Calculated properties

PBE0-D3(BJ) predicts that gaseous Ga(OEt)3 has a permanent dipole moment of 0.41 D, an orbital energy of the HOMO of -7.79 eV, a calculated E_gap (HOMO-LUMO) of 7.15 eV, a zero-point vibrational energy (ZPVE) of 554.2 kJ mol⁻¹, an absolute entropy at 298 K (standard state) of 499 J/(mol K) and a harmonic IR peak position of the most intense band of 1134 cm-1.
r2SCAN+rVV10 predicts that an isolated slab with 6 metal-atom layers built from bulk P42/nmc HfO2 in the (110) orientation (symmetry-constrained bare 1×2 slab, indexed to a 3.6 × 3.6 × 5.2 Å cell) (remark: this method missed its lab check; keeps its phase only while its symmetry is held) has a relative change in interlayer spacing from the bulk value for cation layers 1 and 2 (layer 1 at the surface, mean of the two faces) of -4.0 %, a relative change in interlayer spacing from the bulk value for cation layers 2 and 3 (layer 1 at the surface, mean of the two faces) of 2.6 % and a relative change in interlayer spacing from the bulk value for cation layers 3 and 4 (layer 1 at the surface, mean of the two faces) of -0.1 %.
DFT-r2SCAN predicts that indium impurity at the CSL Σ3 (112)[1-10] symmetric tilt boundary in face-centred cubic copper (Cu-site substitution at the loosest site, GB area per solute 0.63 nm²) (remark: this method missed its lab check) has a solute binding energy relative to a substitutional site in bulk Cu, negative if bound of -0.35 eV.
collision-limit rate theory on PW6B95-D3(BJ)//ωB97X-D3(BJ) predicts that NbI5 + AlCl3 → NbClI4 + AlCl2I (gas-phase ligand exchange) (remark: not checked against measurements; no saddle was found, and the real rate may be far lower) has a log10 k∞ at 100 °C (upper limit, k∞ in cm³ molecule⁻¹ s⁻¹) of -10.1, a log10 k∞ at 200 °C (upper limit, k∞ in cm³ molecule⁻¹ s⁻¹) of -9.9, a log10 k∞ at 300 °C (upper limit, k∞ in cm³ molecule⁻¹ s⁻¹) of -9.8 and a log10 k∞ at 400 °C (upper limit, k∞ in cm³ molecule⁻¹ s⁻¹) of -9.7.
DFT-HSE06 gives oxygen-site chlorine in tetragonal BaTiO3 (substitution at the 1b Wyckoff site, 2-fold coordinated by titanium, mean distance 2.05 Å, chemical potentials set to those of the pure elements) (remark: the perfect host is probably unstable at 0 K; not checked against measurements) a formation energy (EF = Eg/2) of 1.81 eV, a stable charge state q at midgap EF of 1 e, a formation energy at the VBM for charge state +1 of 0.13 eV and a formation energy at the VBM for charge state 0 of 3.31 eV.
r2SCAN on PBEsol geometries predicts that randomly placed Mo atoms on Hf sites in HfN (Fm-3m) (2.9 per 100 lattice sites, or 6% of the Hf sites) has a density of states at the Fermi level of 0.28 states/(eV atom).
DFT-r2SCAN predicts that an H atom (neighbours Zn at 1.63 Å (which has 3 O), In at 1.89 Å (4 O); nearest O at 2.73 and 2.77 Å) at an O vacancy holding two H (charge 0; as two H on metals; the missing O was bonded to 1 In, 1 Ga and 1 Zn; nearest metals Zn at 2.6 Å, In at 2.6 Å, Ga at 2.7 Å, Zn at 2.9 Å and Zn at 3.2 Å) in low-density amorphous InGaZnO4 (5.53 g/cm³) (remark: such values missed their lab check, which had only other elements; a learned potential made the glass) has a C_Q(²H) of 0.082 MHz and a ηQ of 0.12.
transition-state theory on HSE06-D3(BJ)//r2SCAN+rVV10 gives (ethylcyclopentadienyl)(pyrrolyl)ruthenium adsorbed on SiOCH model surface of methylated a-SiO2 (2.8 Si-CH3/nm², 1.4 OH/nm²) (supercell area 1.45 nm², p_gas = 10 Pa) (remark: not checked against measurements; one patch of a glass that a learned potential made; the slab may have a lower form) a log10 θeq of the intact molecule at 250 °C, neglecting reactions of -3.7.
r2SCAN+rVV10 gives pseudomorphic Cu on clean cubic TaN(100) (remark: this method missed its lab check on wetting; includes a change of the substrate itself; a form with a torn or sheared substrate is lower; a soft, vacancy-free slab, unlike the real crystal; the slab's layers can slide, which moves energies by 0.2 eV) a ΔE per atom for adding monolayer 3 from unstrained bulk metal of 0.09 eV.
scalar-relativistic ωB97M-V predicts that an isolated neutral S–In atom pair (lowest-lying state found, measured from the free-atom dissociation limit) (remark: not checked against measurements) has a potential energy of interaction with the atoms 0.7 Å apart of 509.9 eV, a potential energy of interaction with the atoms 0.8 Å apart of 304.8 eV, a potential energy of interaction with the atoms 0.9 Å apart of 186.4 eV, a potential energy of interaction with the atoms 1 Å apart of 117.9 eV, a potential energy of interaction with the atoms 1.1 Å apart of 76.58 eV and a potential energy of interaction with the atoms 1.2 Å apart of 50.28 eV.
ωB97X-D3(BJ) gives gaseous GaCl2(NEtMe) (name: dichloro(ethylmethylamido)gallium) a Ga–Cl distance (center to ligand) of 2.125 Å, a Ga–N distance of 1.793 Å, a Cl-Ga-Cl bond angle of 118 deg and an angle between the Ga–Cl and Ga–N bonds of 121 deg.
HSE06-D3(BJ)//r2SCAN+rVV10 with a CCSD(T) cluster correction gives the etch step (*Si)(*SiH)2SiCl + HCl(g) → (*SiH)2SiCl2 + *SiH (HCl breaking the Si-Si back bond) on hydrogen-terminated silicon (110) with one Si-H bond per top-layer atom (simulation box with 1.25 nm² in-plane area) (remark: r2SCAN+rVV10 missed its lab check on barriers) a ΔE‡ relative to the adsorbed reactants of 2.52 eV, a ΔETS vs. isolated reactants of 2.35 eV and an Ea,rev of 2.73 eV.
dielectric-dependent r2SCAN hybrid on r2SCAN geometries predicts that Ga-site Si at a c-type TSD in GaN (P6_3mc, #186) ([0001] Burgers vector, [0001] line, energetically preferred core among those found, defect–defect distance along the line 10.4 Å) (remark: the same calculation in r2SCAN missed its lab check in Si) has a defect–dislocation binding energy for q = +1, positive for attraction of 0.48 eV.
HSE06 on r2SCAN+rVV10 geometries predicts that antipolar orthorhombic (Pbca) Hf0.5Zr0.5O2 with Y on 12.5% of the cation sites, Ti on 6.25% of the cation sites and compensating vacancies on 3.12% of the O sites (stress-free, one quasi-random Hf13Zr13Y4Ti2O62 cell) (remark: not checked against measurements) has a shift of the highest occupied level from its position in the polar Pca2_1 phase, using anion alignment of -0.07 eV and a ΔE_CBM vs polar Pca21 phase (anion alignment) of -0.20 eV.
r2SCAN+rVV10 gives a shorted capacitor of wurtzite Al0.67Sc0.33N (0001) between Ti(0001) electrodes (8 cation planes thick, ordered alloy with zigzag chains of the rarer cation, hcp Ti strained to fit the film, single domain) (remark: this method missed its lab check; an electrode reconstructed; an interface reacted; includes any change in the interface's bonding) a change in electron barrier height on polarisation reversal (pointing away from the electrode minus towards it) of -0.28 eV, a thick-film-scaled change in the interfacial barrier EC − EF on ferroelectric switching (P away from minus toward the electrode) of -0.27 eV and a λ_eff of the electrode/film interface of -0.011 Å.
PBE0-D3(BJ)//ωB97X-D3(BJ) predicts that the gas-phase dissociative electron attachment e⁻ + AuMe(PF3) → Au(PF3)⁻ + CH3 (remark: not checked against measurements) has a thermodynamic threshold (T = 0 K) of 1.24 eV.
DD-RSH-CAM gives tungsten-site platinum in 2H-WSe2 (P6_3/mmc, #194) (remark: a charge may not be stable) a lower end of the stable charge-state range of -2 e.
transition-state theory on CCSD(T)//PBE0-D3(BJ) gives the gas-phase reaction TiMe4 + HF → TiMe3F + CH4 (remark: not checked against measurements; the reactants first form a complex; the barrier from the reactants' complex may be much higher) a decadic logarithm of the rate per molecule (s⁻¹) at T = 200 °C with 100 Pa of the co-reactant of 3.6, a decadic logarithm of the rate per molecule (s⁻¹) at T = 300 °C with 100 Pa of the co-reactant of 3.5 and a decadic logarithm of the rate per molecule (s⁻¹) at T = 400 °C with 100 Pa of the co-reactant of 3.5.
DD-PBE0 gives interstitial O in amorphous In-Ga oxide (In:Ga = 1:5) (at a site where it rests at charge 0 as a peroxide ion, with O bonded to Ga at 1.94 Å, Ga at 1.95 Å, and O bonded to Ga at 1.94 Å) (remark: a learned potential made the glass; not checked against measurements, and a related check on crystals missed; a single hole may be bound too weakly; one site in one model; includes a lasting rearrangement of the glass) a (1-/2-) charge transition level below the CBM of 2.23 eV and a (1-/2-) charge transition level above the VBM of 1.75 eV.
rev-vdW-DF2//r2SCAN+rVV10 predicts that the reaction Ru(tmm)(CO)3 → Ru(tmm)(CO)2* + CO* (Ru(tmm)(CO)3 = tricarbonyl(trimethylenemethane)ruthenium) at a full inhibitor layer of methanethiol (bound by MeSH → CH3S* + ½ H2; 6.3 per nm²) on bare Ru(0001) slab (1.57 nm² of surface per supercell) (remark: not checked against measurements; a spectator ligand has slipped on or left its metal; the inhibitors move aside, over an unknown barrier) has a ΔE, separated reactants → adsorbed products of 0.46 eV.
vdW-DF2 predicts that CF2 on θ = 0.5 ML O (threefold hollows, 2×1) on W(110) (coverage 0.88 per nm², reacted: split into CF (on W) and F (on W), 1 C-F bond opened) (remark: not checked against measurements; other products may be lower) has a reactive chemisorption energy, gas-phase reference (negative = exothermic) of -3.24 eV.
ωB97M-V/SMD//B3LYP-D4 predicts that the aqueous cleavage of the Si-Si bond of SiH(GeH3)2-SiH3 (a cluster model of SiGe) by HF2⁻ (3 further explicit waters, etchant at 1 mol/L, associative path) (remark: this method missed its lab check; no saddle was found, so a constrained structure stands in for it) has a Gibbs free energy of TS2 (Si–Si bond cleavage) relative to the separated reactants at 25 °C of 112.4 kJ mol⁻¹.
r2SCAN+rVV10 predicts that the reaction EtOH → OEt* + H* (by O-H scission; EtOH = ethanol) on amorphous MoO3 with an OH density of 4.1 nm⁻², as a model of native Mo oxide (1.46 nm² of surface per supercell) (remark: one patch of a glass that a learned potential made) has a H-O distance of the bond formed in the reaction, in the product geometry of 0.98 Å and an O-Mo distance of the bond formed in the reaction, in the product geometry of 1.85 Å.
r2SCAN-D4//ωB97X-D3(BJ) predicts that dissociative electron ionisation of an isolated FeF(CO) molecule into Fe(CO)⁺, atomic fluorine and 2 outgoing electrons (remark: not checked against measurements) has a thermodynamic threshold (T = 0 K) of 12.81 eV.
DFT-r2SCAN gives wz-GaN:Be,Ti with 16.7% Be and 16.7% Ti as percentages of all cation sites (0 GPa, Ga32Be8Ti8N48 quasirandom supercell, single configuration, one polar domain) (remark: not checked against measurements) a piezoelectric constant e33 of 1.11 C/m², a piezoelectric constant e31 of -0.25 C/m², a piezoelectric constant e15 of -0.10 C/m² and an e31,f of -0.64 C/m².
DFT-r2SCAN predicts that an O atom (bonded to 3 In and 1 Ga; 2.64 Å from the defect) at interstitial H (charge -1; as a hydroxyl; nearest metals Ga at 2.3 Å, In at 2.5 Å, In at 2.7 Å, In at 2.7 Å and In at 2.9 Å) in amorphous In-Ga mixed oxide with a molar In-to-Ga ratio of 1:1 (remark: such values missed their lab check; a learned potential made the glass; metals trap two of the electrons, and in HSE06 such forms are almost never as stable as charge +1) has a ¹⁷O quadrupolar coupling constant C_Q of -2.78 MHz and a ηQ of 0.40.
r2SCAN-D4/SMD//B3LYP-D4 with no outer waters gives [Hf(OH)6]²⁻(aq) + C6H6O2(aq) ⇌ [Hf(C6H4O2)(OH)4]²⁻(aq) + 2 H2O (ligand, in any protonation state: catecholate) (remark: not checked against measurements, and ωB97M-V/SMD's mean absolute error on binding constants is 8.1 log units) a base-10 logarithm of the equilibrium constant at 25 °C of 12.3.
DFT-r2SCAN gives Ir (Fm-3m, #225) (under [210] uniaxial tensile stress) (remark: past the first instability in r2SCAN) a strain perpendicular to both the pulling direction and [001] at 8.8% axial extension of -1.3 %, a strain perpendicular to both the pulling direction and [001] at 10% axial extension of -1.4 %, a strain perpendicular to both the pulling direction and [001] at 11.2% axial extension of -1.6 % and a strain perpendicular to both the pulling direction and [001] at 12.5% axial extension of -1.7 %.
rev-vdW-DF2 predicts that SiH3Br adsorbed on Si-terminated tetragonal WSi2(112) (remark: this method missed its lab check) has a surface binding energy of the adsorbate, Eb (negative if bound) of -0.40 eV and a formation energy w.r.t. SiH4(g) + HBr(g) + H2(g) of -1.13 eV.
DFT-HSE06 predicts that Si on C's site near the interface of SiO2 on the polar faces of 4H-SiC (3.0 Å into the 4H-SiC from interface 2, the C face, (000-1), of 4H-SiC against SiO2, at a site bonded to 4 Si) (remark: one site in one model; one charge is only metastable; includes a wider rearrangement of the stack; this method missed its lab check; includes rebonding) has an E_opt(+2 → +1) above EV of 4H-SiC of 1.61 eV, a Franck-Condon shift in the final state of the +2 → +1 charge transition of 1.71 eV and a configuration coordinate displacement ΔQ for the +2/+1 transition of 12.1 amu^½ Å.
rev-vdW-DF2//r2SCAN+rVV10 predicts that the reaction Co* + 3 PF3(g) → Co(PF3)3(g) at the added Co atom (originally bonded to 3 Co) on Co(0001) with an adatom (1.31 nm² cell) (remark: not checked against measurements) has a ΔE_rxn per atom removed (overall reaction) of -0.47 eV.
PBEsol on rescaled r2SCAN geometries predicts that a freestanding 1.1 nm (100) film of CuAl2 (I4/mcm, #140) (11 atomic planes, both surfaces truncated at the Al plane 1.09 Å above the next Al plane, current in the [010] direction at 300 K) (remark: not checked against measurements) has a width-normalised Sharvin conductance GSh/W of 12.7 G₀/nm, a ballistic conductance per unit cross-sectional area of 0.894 ×10¹⁵ S/m², a (G_bal/A)/(G_bal/A)_bulk of 0.937 and a σ/σ_bulk in the constant relaxation time approximation with τ = τ_bulk of 0.824.